DFT results

Formula & Case & Method & Remark & ²H quadrupolar coupling constant (C_Q) [MHz] & Asymmetry parameter η of the electric field gradient tensor \\
\hline
amorphous In-Ga-Zn oxide (In:Ga:Zn = 1:3:2) & H atom (of a hydroxyl; nearest O at 0.969 and 2.18 Å; its O has Zn at 1.99 Å (which has 5 O), Zn at 2.01 Å (4 O)) at interstitial H (charge -1; as a hydroxyl; nearest metals Zn at 2.4 Å, Zn at 2.5 Å, Zn at 2.8 Å, In at 2.9 Å and Ga at 2.9 Å) & LAK on r²SCAN geometries & such values missed their lab check, which had only other elements; a learned potential made the glass; metals trap two of the electrons, and in HSE06 such forms are almost never as stable as charge +1 & 0.293 & 0.01 \\
non-crystalline In–Ga–Zn oxide with [In]:[Ga]:[Zn] = 2:2:1 & H atom (neighbours In at 1.87 Å (which has 5 O), In at 2.03 Å (5 O); nearest O at 2.55 and 2.76 Å) at interstitial H (charge -1; as H on metal; nearest metals In at 1.9 Å, In at 2.0 Å, In at 2.8 Å, In at 3.1 Å and In at 3.4 Å) & LAK on r²SCAN geometries & such values missed their lab check, which had only other elements; a learned potential made the glass; usually not the lowest form at this charge & 0.060 & 0.11 \\